Calculated properties

We ran r2SCAN on interstitial O near the interface of orthorhombic Hf0.5Zr0.5O2(100) on amorphous SiO2 (4.4 Å into the amorphous SiO2 from interface 1, bonded to 2 Si at charge 0, bonded to 2 Si at charge -2) (remark: one site in one model; the defect moves or rebonds away from this site; the same calculation in HSE06 missed its lab check) and found that its ε(0/-1) − E_VBM (orthorhombic Hf₀.₅Zr₀.₅O₂) is 2.08 eV.
We ran HSE06 on hydrogen at an interstitial site near the junction of orthorhombic-phase Hf₀.₅Zr₀.₅O₂(100) and amorphous Al₂O₃ (2.1 Å from interface 2 in a-Al₂O₃, bonded to 1 O for q = +1 and to 1 Al for q = -1) (remark: one site in one model; one charge is only metastable; this method missed its lab check) and found that its ε(+1/0) − E_VBM (orthorhombic Hf₀.₅Zr₀.₅O₂) is 5.74 eV, its EC − ε(+1/0) for orthorhombic Hf₀.₅Zr₀.₅O₂ is -0.17 eV, its (+1/0) charge transition level above the a-Al₂O₃ VBM is 5.34 eV and its conduction band minimum of amorphous Al₂O₃ minus the (+1/0) charge transition level is 0.10 eV.